Task: estimate the r2SCAN with HSE06 band edges result for V$_{O}$ in monoclinic Pr$_2$(HPO$_3$)$_3$·H$_2$O (space group P2$_1$/c) (Wyckoff 4e, x = 0.34, y = 0.12, z = 0.8, equilibrated with the competing phases the compound would decompose into) (remark: further charges may be stable).
Answer: defect formation energy at mid-gap 0.36 eV

Q: What does r2SCAN with HSE06 band edges give for Li$_{i}$ in hexagonal Os$_2$Mg$_4$LiH$_{13}$ (space group P6$_3$/mmc) (in equilibrium with the competing phases the host would decompose into) (remark: further charges may be stable)?
A: The formation energy at the VBM for charge state +1 is -2.73 eV and the formation energy at the VBM for charge state 0 is 1.38 eV.

Q: What does r2SCAN+rVV10 with HSE06 band edges give for V$_{As}$ in monoclinic AsS$_2$ (space group P2$_1$) (position 2a, x/a = 0.27, y/b = 0.28, z/c = 0.94) (remark: From another starting structure this defect rearranged the whole cell, so a lower form exists, its energies are upper limits, and its levels may be wrong)?
A: The spectral width of the emission at T = 300 K (e⁻ capture, initial q = 0) is 0.42 eV.

Task: estimate the r2SCAN+rVV10 with HSE06 band edges result for Te$_{As}$ in orthorhombic Sr$_3$As$_4$ (space group Fdd2) (Wyck. 16b, frac. coords. 0.09 0.33 0.48).
Answer: E$_{ZPL}$ (electron capture, initial charge +1) 0.61 eV, Franck–Condon relaxation energy on electron trapping by the +1 charge state 0.34 eV, mean energy of the phonons coupled to electron capture by a center of charge +1 16 meV, lower bound to the Huang-Rhys S factor for electron capture at a centre in charge state +1 20.8 and classical electron capture barrier for charge state +1 0.06 eV

Q: What does r2SCAN+rVV10 with HSE06 band edges give for P$_{i}$ in WZ InP (remark: further charges may be stable)?
A: The charge-state transition level (3+/+) referenced to the VBM is 0.05 eV, the charge-state transition level (3+/+) under the CBM is 1.43 eV, the charge-state transition level (+/0) referenced to the VBM is 0.67 eV, the charge-state transition level (+/0) under the CBM is 0.81 eV, the charge-state transition level (0/-) referenced to the VBM is 1.21 eV and the charge-state transition level (0/-) under the CBM is 0.27 eV.

Q: What does r2SCAN meta-GGA give for a (10$\bar{1}$0) slab of trigonal PtNa$_2$C$_2$ (space group P$\bar{3}$m1) (outermost layer Na, subsurface PtC$_2$, from the bulk band edges)?
A: The conduction band minimum below the vacuum level is 2.6 eV.

Q: What does HSE06 hybrid DFT give for Cu$_{i}$ in orthorhombic Cu$_2$SiS$_3$ (space group Cmc2$_1$)?
A: The charge-state transition level (+/-) referenced to the VBM is 1.58 eV and the charge-state transition level (+/-) under the CBM is 0.88 eV.

Q: What does r2SCAN meta-GGA give for N on O's site next to Y on Ti's site in anatase TiO2 (space group I41/amd)?
A: The binding energy of the complex (positive if bound) for N$_{O}^{••}$ + Y$_{Ti}$′ -> (N$_{O}$-Y$_{Ti}$)$^{•}$ is 0.75 eV and the binding energy of the complex (positive if bound) for N$_{O}$′ + Y$_{Ti}$′ -> (N$_{O}$-Y$_{Ti}$)′′ is -0.40 eV.

Q: What does HSE06 hybrid DFT give for orthorhombic C$_3$H$_3$F$_3$NNaO$_3$S (space group Pnma)?
A: The computed E$_g$ (1L) is 7.03 eV.

Task: estimate the r2SCAN meta-GGA result for a (010) slab of orthorhombic NiLa$_3$ (space group Pnma) (outermost layer La, subsurface LaNi).
Answer: directionally averaged tensile surface stress 0.6 N/m

Task: estimate the r2SCAN+rVV10 result for a (100) slab of monoclinic CuBaS$_3$ (space group P2$_1$) (outermost layer Cu, subsurface 2 S).
Answer: specific surface energy 0.5 J/m²

Q: What does r2SCAN meta-GGA give for a (20$\bar{1}$) slab of monoclinic CrP$_2$ (space group C2/m) (outermost layer P, subsurface P and Cr)?
A: The directionally averaged tensile surface stress is 2.2 N/m.

Q: What does r2SCAN with HSE06 band edges give for N$_{O}$ in clinopyroxene MgGeO$_3$ (Wyck. 8f, x/a = 0.14, y/b = 0.43, z/c = 0.6)?
A: The spectral width of the emission at T = 300 K (e⁻ capture, initial q = 0) is 0.71 eV.

Q: What does r2SCAN+U+rVV10 give for a (001) slab of triclinic Cr$_2$XeF$_{10}$ (space group P$\bar{1}$) (outermost layer F, subsurface CrF, F, F, Xe and F)?
A: The specific surface energy is 0.3 J/m².

Q: What does r2SCAN meta-GGA give for the (110) surface of AgGeTaO5 (space group C2/c) (ending in O over AgGe, from the bulk band edges)?
A: The conduction band minimum below the vacuum level is 3.9 eV.

Task: estimate the r2SCAN+rVV10 result for Ni2Al2Se5 (space group P-3m1).
Answer: exfoliation energy (E$_{exf}$) 15.9 meV Å⁻², energy of exfoliation 21 meV/atom, monolayer E$_{vac}$ − E$_{VBM}$ 4.30 eV and monolayer electron affinity χ 3.62 eV

Task: estimate the r2SCAN meta-GGA result for a (001) slab of monoclinic BaSeO$_3$ (space group P2$_1$/m) (outermost layer O, subsurface Se, from the bulk band edges).
Answer: E$_{vac}$ − E$_{VBM}$ 5.7 eV

Q: What does r2SCAN meta-GGA give for the (110) facet of Tb4FeGa12 (space group Im-3m) (Tb2Ga2-terminated, with 2 Ga beneath)?
A: The work function is 3.5 eV.

Q: What does r2SCAN with HSE06 band edges give for Tb$_{Ca}$ in cubic SnCa$_6$O$_8$ (space group Fm$\bar{3}$m) (in the growth environment that most promotes this defect) (remark: further charges may be stable)?
A: The defect formation energy at mid-gap is -0.35 eV.

Q: What does r2SCAN+rVV10 with HSE06 band edges give for Y$_{Sr}$ in orthorhombic AlYSr$_2$Te$_5$ (space group Cmc2$_1$) (position 4a, x/a = 0, y/b = 0.12, z/c = 0.36) (remark: further charges may be stable)?
A: The charge-state transition level (+/0) referenced to the VBM is 1.74 eV and the charge-state transition level (+/0) under the CBM is 0.03 eV.

Q: What does r2SCAN with HSE06 band edges give for Al$_{Mg}$ in geikielite (TiMgO$_3$) (space group R$\bar{3}$) (remark: further charges may be stable)?
A: The photoluminescence linewidth at 300 K for recombination of a valence-band hole with the defect in charge state 0 is 0.64 eV.

Q: What does r2SCAN+rVV10 give for rhombohedral SnCrSe$_3$ (space group R$\bar{3}$)?
A: The monolayer electron affinity χ is 4.58 eV, the net magnetisation M of the isolated layer is 3 μB per formula unit, the out-of-plane distance between a layer's outermost nuclei is 3.26 Å, the relaxation strain of the exfoliated layer is -0.5 %, the interlayer distance in the bulk crystal is 6.43 Å and the closest atomic contact between neighboring layers is 3.80 Å.

Q: What does r2SCAN+rVV10 give for the random-alloy phase of SnSe$_{1.939}$O$_{0.061}$ (space group P$\bar{3}$m1)?
A: The volume is 26 A^3/atom.

Task: estimate the r2SCAN meta-GGA result for a neutral V vacancy in VCoSi (space group Pnma) (V-rich).
Answer: energy of formation with atoms fixed at their unrelaxed positions 3.45 eV and ΔM$_{tot}$ 2.8 μB